NbSi2 [P6222], interstitial Rh by DFT (r2SCAN) (remark: not checked against measurements) → solution energy (against bulk Rh) 1.86 eV
Nb4N3 (niobium nitride) [I4/mmm], Os_Nb center, most favorable crystallographically distinct site, rich conditions limited only by the pure elements or spontaneous vacancies, no other intermetallics or compounds included by RPBE on r²SCAN geometries (remark: not checked against measurements) → solution energy (Nb-rich, Os from bulk Os) 2.81 eV, solution energy (N-rich, Os from bulk Os) 1.44 eV